DFT results

Crystal; Space group; Case; Functional; Remark; Result
pristine Ru(0001); -; ordered monolayer of the phosphonic acid C18H39O3P (R-PO(OH)2 → RPO3* + H2, R = octadecyl), 3.97 molecules per nm², 1 per cell; rev-vdW-DF2; this kind of calculation missed its lab check; ML thickness (top atom of uncoated substrate to top atom of film, leaving out H) 19.0 Å
P in a subsurface interstitial site below the Si-terminated (10-11) face of MoSi2 in its hexagonal form; -; 1.4 P atoms/nm², most stable site up to 2.15 Å deep; r²SCAN+rVV10 on rescaled rev-vdW-DF2 geometries; "the same calculation in rev-vdW-DF2 missed its lab check on pure metals; a host atom moved far off its site; metastable, as a structure with a displaced host atom lies over 1 eV lower"; "energy change on absorbing one phosphorus atom from PH3 gas, leaving 3/2 H2 in the gas phase (negative if energy is released) 2.74 eV; E − E(P on surface) 4.06 eV"
H-terminated GaP(001)-(2×2); -; neutral S atom on P's site, one H on each dimer, 1.18 nm² cell; r²SCAN+rVV10; includes a rearrangement of the surface; "mean length of the S atom's bonds to the host (in the top atomic layer (a covered site)) 2.42 Å; mean length of the S atom's bonds to the host (in the top atomic layer (a threefold site next to one anion)) 2.28 Å; avg. S-host bond length (S in atomic layer 3) 2.34 Å; mean length of the S atom's bonds to the host in the fifth atomic layer 2.44 Å"
a-GaZnO (Ga:Zn = 1:5); -; "Zn atom (neighbours O at 1.92, 2.00, 2.14 and 2.41 Å; H at 1.61 Å; nearest metal Zn at 2.92 Å; 1.61 Å from the defect) at interstitial H (charge -1; as H on metal; nearest metals Zn at 1.6 Å, Zn at 1.6 Å, Zn at 2.8 Å, Zn at 2.9 Å and Zn at 3.2 Å)"; r2SCAN meta-GGA; "such values missed their lab check; a learned potential made the glass; usually not the lowest form at this charge; includes a lasting rearrangement of the glass"; "⁶⁷Zn C_Q -19.8 MHz; η (EFG) 0.60"
β-Ga2O3; C2/m; C on O's site next to Mg on Ga's site, charge +2, spin 1/2, on the O site with 3 Ga at a mean 1.91 Å and the Ga site with 6 O at a mean 2.00 Å, about C1 symmetry, nucleus: Mg with 5 O at 1.95 to 2.11 Å, part of the defect, 3.64 Å from the atom with the most spin; r²SCAN on HSE06 geometries; the isotropic part lacks core polarization; "²⁵Mg Fermi contact term a_iso -0.04 MHz; axial component b of the ²⁵Mg hyperfine tensor (A∥ = A_iso + 2b) -0.13 MHz"
WO2Cl2 adsorbed at 4.8 CH3 nm⁻² precoverage on the Si-terminated tetragonal WSi2(112) surface; -; 1.24 nm² cell; RPBE//rev-vdW-DF2; "the same calculation in rev-vdW-DF2 missed its lab check on clean surfaces; the surface itself rearranges; the layer rearranges into a higher form than its reference, and a lower one may exist"; adsorption energy E_ads (negative = bound) 1.35 eV
In-Ga-Zn oxide (amorphous, 1:1:4 metal atomic ratio); -; "O atom (bonded to 1 In, 2 Ga and 1 Zn; 3.87 Å from the defect) at interstitial H (charge -1; as a hydroxyl; nearest metals Zn at 2.4 Å, Ga at 2.6 Å, Zn at 2.6 Å, Ga at 2.7 Å and Zn at 2.8 Å)"; r2SCAN meta-GGA; "such values missed their lab check; a learned potential made the glass; the structure isn't a minimum in HSE06; it may ionize in a larger cell; metals trap two of the electrons, and in HSE06 such forms are almost never as stable as charge +1; includes a lasting rearrangement of the glass"; "¹⁷O C_Q -0.96 MHz; η (EFG) 0.56"
monoclinic HfO2; -; titanium–nitrogen defect pair (Ti_{Hf}–N_{i}), net spin 0 μB at charge +3 and 1 μB at charge +2, in a metastable form at charge +2; r²SCAN + one-dimensional multiphonon theory with HSE06 coupling; "it has rearranged away from the named sites; from an extrapolated curve; other routes probably dominate; depends on where the coupling is taken; such values missed their lab check badly, and real capture can be far faster"; electron-capture cross section of the +3 charge state at 300 K, direct multiphonon process 1.2e-17 cm²